Calculated properties

ilmenite-type ZnGeO3 in R-3
functional: PBE
ρ: 5.970 g/cm^3
⟨d_NN⟩: 1.926 Å
lattice constant a: 5.045 Å
c: 14.08 Å
average of the 6 shortest interatomic distances from the Ge site: 1.932 Å
measured: a = 4.957, c = 13.86 Å (ilmenite type, high-pressure phase)

MnBaAsCl in Cm, (001) biaxial strain, ε_∥ = +3.6%, ε_⊥ = 0
functional: LDA
theoretical E_g: 0.57 eV

CrHg2O4, freestanding sheet
functional: PBE
average of the 4 shortest interatomic distances from the Cr site: 1.664 Å

Ga2In2SSe3 in P3m1, under biaxial strain of +1% in the (0001) plane
functional: MACE-MPA-0+D3(BJ) (machine-learned potential)
volume per atom: 27.1 A^3/atom

InGa3Al2N6 in Cm
functional: PBE
bulk elastic modulus: 168 GPa

Be3AlPBi2 in P-6m2, external pressure of 2 GPa
functional: PBE
density of states within about 0.2 eV of the Fermi energy: 0.237 states/eV per atom

AlGaSc2O6 in Cm, at the lattice parameters of In2GaAlO6
functional: LDA
CBM effective mass: 0.50 mₑ

WTaCN in R3m, [0001] axis strained uniaxially by -3%
functional: PET-MAD-S 1.6 (machine-learned potential)
volume per atom: 10.6 A^3/atom

rock-salt InSb in Fm-3m
functional: WC
remark: doubtful: it includes the strain energy of another functional's geometry
ΔE relative to the WZ phase: 67.35 meV/atom

orthorhombic W2C, [001] axis strained uniaxially by +1.6%
functional: PBE
density of states within about 0.4 eV of the Fermi energy: 0.473 states/eV per atom

Zn7HgTe8 in Pm, (010) biaxial strain, ε_∥ = +3%, ε_⊥ = 0
functional: PBEsol
CBM effective mass: 0.05 mₑ

AlGaNP in Pm
functional: PET-OMat-S (machine-learned potential)
volume per atom: 15.7 A^3/atom

Zn2SSe in P3m1, [0001] axis strained uniaxially by +0.5%
functional: PBEsol
volume per atom: 20.9 A^3/atom

Mg2SbSe2 in P6_3/mmc
functional: LDA
remark: doubtful: it includes the strain energy of another functional's geometry
enthalpy of formation: -0.44 eV/atom

AgAuBi2 in Immm
functional: PBEsol
theoretical E_g: 0.00 eV

Sn2Si2CGe3 in R3m
functional: PET-MAD-S 1.6 (machine-learned potential)
elastic stiffness c44: 35.40 GPa